formula; system; method; remark; result
a-InGaZnO (In:Ga:Zn = 2:1:1); "Zn atom (bonded to 4 O; 2.49 Å from the defect) at interstitial H (charge -1; as H on metal; nearest metals Ga at 1.9 Å, In at 2.0 Å, Zn at 2.5 Å, In at 3.0 Å and In at 3.1 Å)"; DFT-r2SCAN; "not checked against measurements; a learned potential made the glass; usually not the lowest form at this charge; without the cell's charged background, about 0.2 eV higher per unit of positive charge; with the core hole its sign may differ"; "initial-state contribution to the Zn 1s binding energy shift from the average over Zn atoms in the defect-free film 0.10 eV; initial-state ΔBE(Zn 1s) vs. the same atom without the defect -0.12 eV"
amorphous In-Ga-Zn oxide (In:Ga:Zn = 3:1:1); "O atom (bonded to 3 In and 1 Zn; 3.73 Å from the defect) at interstitial H (charge -1; as a hydroxyl; nearest metals In at 2.6 Å, In at 2.6 Å, In at 3.2 Å, Ga at 3.3 Å and Zn at 3.7 Å)"; DFT-r2SCAN; "such values missed their lab check; a learned potential made the glass; metals trap two of the electrons, and in HSE06 such forms are almost never as stable as charge +1"; "¹⁷O NMR quadrupolar coupling parameter C_Q -1.59 MHz; EFG asymmetry parameter η 0.40"